Simulation summary

TiAuGa (F$\bar{4}$3m, cubic) | HSE06 hybrid DFT | theoretical least direct gap 1.37 eV
ordered K$_{1.5}$Li$_{1.5}$P (R$\bar{3}$m, rhombohedral) | HSE06 hybrid DFT | theoretical least direct gap 2.07 eV
ordered Sr$_{0.5}$Ca$_{0.5}$F$_{2}$ (Pmc2$_{1}$, orthorhombic) | r2SCAN meta-GGA | theoretical least direct gap 8.26 eV
Rb$_{5}$Sc$_{3}$Mo$_{2}$S$_{10}$ (C2/m, monoclinic) | HSE06 hybrid DFT | theoretical least direct gap 1.84 eV
gallium vanadate (GaVO$_{4}$) (C222$_{1}$, orthorhombic) | r2SCAN+U | theoretical least direct gap 3.83 eV
Li$_{6}$MgF$_{8}$ (Fm$\bar{3}$m, cubic) | HSE06 hybrid DFT | theoretical least direct gap 10.96 eV
Rb2Hf(BO3)2 (R-3m) | HSE06 hybrid DFT | theoretical least direct gap 5.77 eV
WTe2 (P63mc) | HSE06 hybrid DFT | theoretical least direct gap 1.43 eV